First-principles data

Q: What does MACE-MPA-0 (machine-learned potential) give for IrCuAl6 (P4/mmm)?
A: The formation energy is -0.3 eV/atom.